DFT results

compound & symmetry & case & theory & remark & result \\
\hline
methylated silica glass (SiCOH) with three Si atoms for every two methyl groups (simulation cell Si$_{27}$C$_{18}$O$_{45}$H$_{54}$) & - & one He atom, single-cell bottleneck, center-to-nearest-atom distance 2.15 Å in the pristine glass, closest approach 2.47 Å between He and H & r²SCAN+rVV10 & the glass is a bond-switching model; the gas only turns or shifts at the saddle; a lower path may be missing & jump distance 0.1 angstrom; largest net atomic displacement in the glass network on barrier crossing 1.8 angstrom; E$_m$ of that single hop from its higher-energy site (coarser settings) 0.06 eV; energy barrier for that single jump from its lower-energy side at coarser settings 0.06 eV \\
zinc-blende SiGe & - & Si monovacancy (V$_{Si}$), an ordered alloy, charge -2, spin 1, about C3v symmetry, nucleus: Si with 4 Ge at 2.40 to 2.44 Å, 4.45 Å from the atom with the most spin, mean of 3 alike & r²SCAN on HSE06 geometries & the ground state is unsure; rough, as it's sensitive to the k-mesh; the isotropic part lacks core polarization & isotropic part of the ²⁹Si hyperfine tensor -6.80 MHz; anisotropic ²⁹Si hyperfine constant b (A∥ = a + 2b) -1.11 MHz \\
zinc-blende ZnS & F$\bar{4}$3m & Sn atom occupying a Zn lattice site (Sn$_{Zn}$), net magnetization 0 μB (q = +2), 1 μB (q = +1) & r²SCAN + one-dimensional multiphonon theory with HSE06 coupling & other routes probably dominate; such values missed their lab check badly, and real capture can be far faster & hole trapping cross-section at room temperature, direct multiphonon mechanism, trap charge +1 before capture 8.5e-22 cm² \\
amorphous Al2O3 on amorphous InGaZnO4 & - & Al atom (bonded to 4 O at 1.77 to 1.96 Å and 1 F at 1.78 Å; bonded to the added F; 3.3 Å into the amorphous Al2O3 from the interface) at an O vacancy with added 2 F (charge 0; 5.6 Å into the amorphous Al2O3 from the interface) in a stack & HSE06 ΔSCF & atoms' shifts narrowly missed their lab check; one small model of the interface; the frozen core made Al's shifts 12% off in test molecules & ΔE$_B$(Al 2p) relative to the same atom in the defect-free system 0.50 eV \\
gas-phase reaction AsEtCl2 → AsCl2 + Et & - & - & a collision-limit estimate on r²SCAN-D4//PBE0-D3(BJ) & not checked against measurements & maximum possible log10 k∞ at 200 °C, k∞ in s⁻¹ -5.5; maximum possible log10 k∞ at 300 °C, k∞ in s⁻¹ -1.1; maximum possible log10 k∞ at 400 °C, k∞ in s⁻¹ 2.0 \\
amorphous Al$_2$O$_3$ surface bearing 7.2 OH groups per nm² & - & reaction HBpin → B(pin)* + H* (HBpin = pinacolborane), 1.11 nm² of surface per supercell & r²SCAN+rVV10 & one patch of a glass that a learned potential made; the slab has a lower form & B–O separation at the saddle point for the bond that forms 1.42 angstrom; H–Al separation at the saddle point for the bond that forms 1.61 angstrom; d$_{TS}$(B–H) of the bond cleaved in the reaction 2.03 angstrom; lower limit of the transition-state imaginary frequency 106 cm^-1 \\
methylated amorphous SiO$_2$ as a model for SiOCH, with 2.8 Si–CH$_3$ nm⁻² and 1.4 OH nm⁻² & - & benzaldehyde adsorbed, 1.45 nm² of surface per supercell & ωB97M-V//r²SCAN+rVV10 & not checked against measurements; a lower, reacted state exists; one patch of a glass that a learned potential made; the slab may have a lower form & molecular adsorption energy (negative if bound) -0.89 eV \\
(11$\bar{2}$0) surface of α-AlF$_3$ & - & top Al atom (originally bonded to 5 F) carrying 3 CH3 (the surface has 3 F fewer), periodic surface cell, 1.39 nm² in area & r²SCAN+rVV10 & a state may be metastable; includes a rearrangement of the surface & Bader charge on Al 2.41 e; total Bader charge of the ligands -2.26 e; outward shift of the Al atom 1.61 angstrom; minimum Al-surface bond length 1.87 angstrom; CN of Al to the surface (remaining bonds, excluding ligands) 1 \\
amorphous ternary oxide containing indium and zinc in a mole ratio of 1 to 1 & - & Zn atom (bonded to 4 O at 1.91 to 2.02 Å), no defects, quench #3 & LAK on r²SCAN geometries & such values missed their lab check; a learned potential made the glass & QCC C_Q for Zn-67 11.4 MHz \\
Mo$_3$Al & Pm$\bar{3}$n & off-center F_Mo & PBEsol + defect scattering theory & not checked against measurements & residual resistivity increase per at.% of defects, dilute limit 52.9 μΩ cm per at.% \\
acetylacetonate (acac) adlayer on Al/Sc-terminated Al$_3$Sc(111) & - & 1.16 nm² cell, acac: acetylacetonate & rev-vdW-DF2 & the surface itself rearranges & φ (coverage 3.4 nm⁻²) 2.78 eV; average QTAIM (Bader) charge per adsorbate at 3.4 nm⁻² -1.68 e \\
Si$_{28}$B$_6$P$_4$O$_{75}$ glass (a borophosphosilicate with Si, B and P in the atomic proportions 14:3:2) & - & reaction P-O + HF → P-F + H-O of one molecule with one P-O bond, one typical 1.57 Å bond, attacked P coordination: 4 O, leaving O coordination: 1 P + 1 Si, angle at leaving O: 134°, molecule adjacent, before reaction & r²SCAN+rVV10 & the glass is a bond-switching model & P(attacked)–O(leaving) distance 1.55 angstrom; P–F distance (attacked atom to the molecule's F) 3.23 angstrom; distance between the attacking molecule's fluorine and the transferring hydrogen 0.98 angstrom; d(O_leaving–H_transferred) 3.81 angstrom \\
gas-phase reaction PH2(NEtMe) → PH3 + MeN=CHMe & - & - & CCSD(T)//PBE0-D3(BJ) & not checked against measurements & ΔH‡_298K for a single step 334.8 kJ mol⁻¹ \\
a free-standing (100) film of 6 cation layers cut from rutile (P42/mnm) TiO2 & - & 2×2 cell, with 5 H2O taken up on each face per 54 Å² cell & r²SCAN+rVV10 & not checked against measurements & average bond length in cation layer 1 from the surface (averaged over both surfaces) 1.934 angstrom; average bond length in cation layer 2 from the surface (averaged over both surfaces) 1.946 angstrom; average bond length in cation layer 3 from the surface (averaged over both surfaces) 1.950 angstrom \\
unsupported (100) thin film of fluorite-structured CeO$_2$ (Fm-3m) with 6 cation layers & - & H$_2$O adsorbed on both faces, 3 per 29 Å² on each & r²SCAN+rVV10 & this method missed its lab check & surface energy per unit area (mean of both faces, relative to the crystal and free H2O at 0 K) -0.3 J/m²; reaction energy per H$_2$O taken up by the bare film (negative if exothermic) -1.379 eV \\
gas-phase EI fragmentation WOCl$_3$ + e⁻ → [WOCl$_2$]⁺ + Cl + 2e⁻ & - & - & B2GP-PLYP-D3(BJ)//ωB97X-D3(BJ) & not checked against measurements & reaction threshold energy from thermochemistry at 0 K 12.43 eV \\